{"formula": "ZrNiGe(10-10) slab", "sg": "P6_3mc, #186", "case": "film thickness 14.1 Å", "xc": "r2SCAN", "average distance from each atom to its closest neighbor [angstrom]": 2.486, "extent of the slab's atomic coordinates along the surface normal [angstrom]": 12.96, "minimum distance between any two atoms [angstrom]": 2.394}
{"formula": "ZrTi2C3(110) slab", "sg": "I4/mmm, #139", "case": "film thickness 8.9 Å", "xc": "r2SCAN", "average distance from each atom to its closest neighbor [angstrom]": 2.147, "extent of the slab's atomic coordinates along the surface normal [angstrom]": 6.862, "minimum distance between any two atoms [angstrom]": 2.082}
{"formula": "ordered AlAs0.4Sb0.6(010) slab", "sg": "Cm, #8", "case": "film thickness 6.3 Å", "xc": "HSE06", "average distance from each atom to its closest neighbor [angstrom]": 2.529, "extent of the slab's atomic coordinates along the surface normal [angstrom]": 4.870, "minimum distance between any two atoms [angstrom]": 2.426}
{"formula": "MoReS4", "sg": "Cm, #8", "case": "2D slab, 1-layer", "xc": "r2SCAN+D3(BJ)", "average distance from each atom to its closest neighbor [angstrom]": 2.372, "thickness d from the bottommost to the topmost atom [angstrom]": 3.208, "unit-cell edge length a [angstrom]": 3.098, "b lattice parameter [angstrom]": 11.34}
{"formula": "IrRhAl4(010) slab", "sg": "C2/m, #12", "case": "film thickness 7.1 Å", "xc": "r2SCAN", "average distance from each atom to its closest neighbor [angstrom]": 2.530, "extent of the slab's atomic coordinates along the surface normal [angstrom]": 5.311, "minimum distance between any two atoms [angstrom]": 2.491}
{"formula": "Sc6Zr2Ag", "case": "(10-10) slab, thickness ≈ 15 Å, indices referred to the ordered cell, Y substituted for the outermost Sc", "xc": "PBEsol", "average distance from each atom to its closest neighbor [angstrom]": 2.934, "thickness d from the bottommost to the topmost atom [angstrom]": 13.17, "substituent–host nearest-neighbor distance in the film [angstrom]": 3.133}
{"formula": "orthorhombic perovskite SmRhO3(001) slab", "case": "film thickness 8.0 Å", "xc": "PBEsol", "average distance from each atom to its closest neighbor [angstrom]": 2.056, "extent of the slab's atomic coordinates along the surface normal [angstrom]": 6.985, "minimum distance between any two atoms [angstrom]": 1.970}
{"formula": "BeZnTe2(110) slab", "sg": "I-42d, #122", "case": "film thickness 8.3 Å", "xc": "HSE06", "average distance from each atom to its closest neighbor [angstrom]": 2.454, "extent of the slab's atomic coordinates along the surface normal [angstrom]": 6.845, "minimum distance between any two atoms [angstrom]": 2.367}